Calculations on a neutral P vacancy in InAlPAs in P3m1, No. 156 (36-atom cell) with PBEsol (remark: doubtful) yield a total magnetic moment per cell of 0.250 μ_B and a largest on-site spin moment of 0.014 μ_B.
Calculations on neutral Li at an interstitial site in manganese(II) oxide (MnO) in R-3m, No. 166 (28-atom cell) with PBE (remark: doubtful) yield a total magnetic moment per cell of 0.926 μ_B.
Calculations on a neutral As vacancy (site 4 of 4) in Ba2As2Se5 in P2_1, No. 4 (36-atom cell) with LDA yield a total magnetic moment per cell of 0.933 μ_B and a largest on-site spin moment of 0.300 μ_B.
Calculations on a neutral Al self-interstitial in In2GaAl3N6 in Cm, No. 8 (36-atom cell) with PBEsol (remark: doubtful) yield a total magnetic moment per cell of 0.481 μ_B and a largest on-site spin moment of 0.082 μ_B.
Calculations on a neutral Sc vacancy (site 3 of 3) in Sc2AlN3 in P-3m1, No. 164 (48-atom cell) with PBE (remark: doubtful: the moment doesn't fit the electron count, so bands are partly filled on this k-mesh) yield a total magnetic moment per cell of 1.787 μ_B and a largest on-site spin moment of 0.191 μ_B.
Calculations on Mg substituting for Ag in AgCdVO4 in Pnma (1 in 4) with PBE (remark: doubtful: the moment doesn't fit the electron count, so bands are partly filled on this k-mesh) yield a total magnetic moment per cell of 0.668 μ_B and a largest on-site spin moment of 0.317 μ_B.
With PBEsol, we obtain for a neutral O vacancy in CdNiO2 in R-3m, No. 166 (32-atom cell) (remark: doubtful: the moment doesn't fit the electron count, so bands are partly filled on this k-mesh) a total magnetic moment per cell of 0.844 μ_B and a largest on-site spin moment of 1.464 μ_B.
Calculations on Bi at the Te position (next to 4 Cd) in MgCdZnTe3 in P3m1, No. 156 (1 in 18) with optB88-vdW (remark: doubtful: the moment doesn't fit the electron count, so bands are partly filled on this k-mesh) yield a total magnetic moment per cell of 0.555 μ_B and a largest on-site spin moment of 0.213 μ_B.
With PBE, we obtain for neutral antisite Nb on the Ge sublattice (site 2 of 2) in ScGe2NbO8 in I-4, No. 82 (24-atom cell) a total magnetic moment per cell of 1 μ_B and a largest on-site spin moment of 0.371 μ_B.
With PBEsol, we obtain for a neutral S vacancy (4-fold site) in Nb4VS8 in P63/mmc (26-atom cell) a total magnetic moment per cell of 3.1 μ_B and a largest on-site spin moment of 1.481 μ_B.
Calculations on Hg at the In position (next to 1 In and 3 Se) in In2SeS in P-6m2, No. 187 (6.25% Hg) with HSE06+D3(BJ) (remark: doubtful) yield a total magnetic moment per cell of 0.500 μ_B and a largest on-site spin moment of 0.046 μ_B.
With PBEsol, we obtain for a neutral O vacancy (site 3 of 6) in Hf2ZrMoO8 in Amm2, No. 38 (24-atom cell) a total magnetic moment per cell of 4 μ_B and a largest on-site spin moment of 1.676 μ_B.
Calculations on I at the Se position in orthorhombic iron diselenide (1 in 16) with PBEsol+U yield a total magnetic moment per cell of 17 μ_B and a largest on-site spin moment of 2.470 μ_B.
Calculations on a neutral Sb vacancy in BSbO4 in I-4, No. 82 (24-atom cell) with LDA yield a total magnetic moment per cell of 5 μ_B and a largest on-site spin moment of 0.683 μ_B.
With r²SCAN+D3(BJ), we obtain for a neutral Al vacancy in In2AlNP2 in P3m1 (24-atom cell) (remark: doubtful: the moment doesn't fit the electron count, so bands are partly filled on this k-mesh) a total magnetic moment per cell of 0.598 μ_B and a largest on-site spin moment of 0.049 μ_B.
With PBEsol, we obtain for a neutral Ga vacancy (site 2 of 2) in InGaN2 in P3m1, No. 156 (under +2.4% of biaxial strain in the (0001) plane (on the ordered crystal's own axes), 32-atom cell) a total magnetic moment per cell of 2.996 μ_B and a largest on-site spin moment of 0.451 μ_B.
Calculations on Hg at the In position (next to 1 In and 3 Se) in In2Ga2S3Se in P3m1, No. 156 (under +1.5% of biaxial strain in the (0001) plane, 1 in 8) with PBE+D3 (remark: doubtful) yield a total magnetic moment per cell of 0.207 μ_B and a largest on-site spin moment of 0.015 μ_B.
Calculations on a neutral Ga vacancy in Al3GaN4 in Pm-3m, No. 221 (32-atom cell) with PBEsol (remark: doubtful: the moment doesn't fit the electron count, so bands are partly filled on this k-mesh) yield a total magnetic moment per cell of 0.812 μ_B and a largest on-site spin moment of 0.064 μ_B.
Calculations on neutral antisite Cr on the Cd sublattice in cadmium chromium sulfide thiospinel (28-atom cell) with r²SCAN yield a total magnetic moment per cell of 28 μ_B and a largest on-site spin moment of 3.270 μ_B.
Calculations on Cd substituting for Na in K2NaCl3 in P-3m1 (1 in 4) with revPBE (remark: doubtful: a missing or small moment may come from starting with too little spin, or none) yield a total magnetic moment per cell of 0.000 μ_B and a largest on-site spin moment of 0.000 μ_B.
Calculations on Ag at the Si position (6-fold site) in SnSi3O8 in Immm, No. 71 (1 in 12) with r²SCAN yield a total magnetic moment per cell of 1 μ_B and a largest on-site spin moment of 0.421 μ_B.
Calculations on In at the Mn position in MnZrO3 in R3c, No. 161 (1 in 8) with PBE yield a total magnetic moment per cell of 4.001 μ_B and a largest on-site spin moment of 4.364 μ_B.
Calculations on Hf at the Ta position in M'-yttrium tantalate in P2/c, No. 13 (1 in 4) with PBE yield a total magnetic moment per cell of 0.990 μ_B and a largest on-site spin moment of 0.182 μ_B.
With r²SCAN, we obtain for neutral Cu at an interstitial site in aluminum phosphate (AlPO4) in I-4, No. 82 (under -1.5% of biaxial strain in the (001) plane, 48-atom cell) a total magnetic moment per cell of 1 μ_B and a largest on-site spin moment of 0.211 μ_B.
Calculations on a neutral Al vacancy (site 1 of 3) in LuAl3O6 in R3, No. 146 (40-atom cell) with r²SCAN yield a total magnetic moment per cell of 3 μ_B and a largest on-site spin moment of 0.478 μ_B.
Calculations on Sb at the Si position (site 1 of 2) in GeSi2N4 in P2_1/m, No. 11 (25% Sb) with PBEsol (remark: doubtful: the moment doesn't fit the electron count, so bands are partly filled on this k-mesh) yield a total magnetic moment per cell of 0.858 μ_B and a largest on-site spin moment of 0.136 μ_B.
Calculations on Ba substituting for K in K2MnS2 in Ibam (12.5% Ba) with r²SCAN yield a total magnetic moment per cell of 19 μ_B and a largest on-site spin moment of 4.198 μ_B.
With PBE+D3(BJ), we obtain for a neutral Ag self-interstitial in AgSbBr4 in P2/m, No. 10 (24-atom cell) (remark: doubtful: the moment doesn't fit the electron count, so bands are partly filled on this k-mesh) a total magnetic moment per cell of 0.628 μ_B and a largest on-site spin moment of 0.073 μ_B.
Calculations on B at the Si position (next to 1 C) in SnSi2CGe2 in P3m1, No. 156 (under -2% of biaxial strain in the (0001) plane (on the ordered crystal's own axes), 25% B) with r²SCAN (remark: doubtful) yield a total magnetic moment per cell of 0.347 μ_B and a largest on-site spin moment of 0.062 μ_B.
With r²SCAN, we obtain for Al at the Pb position (next to 3 S and 3 Te) in Pb3SSeTe in P3m1, No. 156 (1 in 12) (remark: doubtful: the moment doesn't fit the electron count, so bands are partly filled on this k-mesh) a total magnetic moment per cell of 0.775 μ_B and a largest on-site spin moment of 0.085 μ_B.
With PBE+D3(BJ), we obtain for neutral antisite Zn on the Se sublattice in sphalerite zinc selenide (32-atom cell) (remark: doubtful: a missing or small moment may come from starting with too little spin, or none) a total magnetic moment per cell of 0.000 μ_B and a largest on-site spin moment of 0.000 μ_B.
With PBEsol, we obtain for V substituting for Zr in Pb2ZrTiO6 in I4mm (1 in 4) a total magnetic moment per cell of 1 μ_B.